Calculated properties

monoclinic Sn₃O₄ (tritin tetraoxide) (space group P2₁/c), (100)-plane biaxial strain: +3.6% | rVV10 | E_strain: 17.49 meV per atom | average in-plane stress (tensile positive): 4.276 GPa
tetragonal AgBGeO₄ (space group I4̄) | HSE | a: 4.875 Å | cell length c: 7.067 Å | volumetric mass density: 5.050 g/cm^3 | mean nearest-neighbour (NN) spacing: 1.641 Å
InAl3Sb2As2 (space group Cm), +1.6% biaxial strain in the (010) plane | HSE | average volume per atom: 28 Å³/atom
tetragonal Nb₆MoZn (space group I4/mmm) | HSEsol | density of electronic states g(E) within roughly 0.2 eV on either side of the Fermi level: 0.843 states/eV per atom
rhombohedral SiP (silicon monophosphide) (space group R3m) | HSE06+D3(BJ) (remark: doubtful: it includes the strain energy of another functional's geometry) | E − E(R3̄m): 0.85 meV per atom
cubic TiNi₂ (space group Fd3̄m), uniaxially strained by -0.8% along [001] | r²SCAN | density of electronic states g(E) within roughly 0.2 eV on either side of the Fermi level: 1.168 states/eV per atom | E_strain: 0.552 meV per atom | tension-positive uniaxial stress: -1.813 GPa
TaNb2W2Ti (space group Cmmm) | GGA-PBEsol | average volume per atom: 17 Å³/atom
orthorhombic ordered In₀.₅Ga₀.₅P₀.₂₅As₀.₇₅ (space group Pmm2) | HSE | computed band gap: 0.8 eV